crystal; space group; case; method; volume [Å3/atom]
trigonal Cd3SeTe2; P3m1; P3m1-type order, 17% pairs of dissimilar atoms; PBE; 34.2
K3ClBr2; P3m1; P3m1 order with 12% unlike pairs; PET-OMAD-S (machine-learned potential); 33.6
hexagonal ordered W0.25Mo0.75S2; P-6m2; -; rVV10; 18.6
tetragonal YPt2Pb2; I4/mmm; -; PET-OMat-S (machine-learned potential); 25.1